PET-OMat-S (machine-learned potential) run on PtPdGeSi in Pm finished: incompressibility = 140 GPa
DFT (LDA) run on Ga4AsP3 in P-43m finished: incompressibility = 86 GPa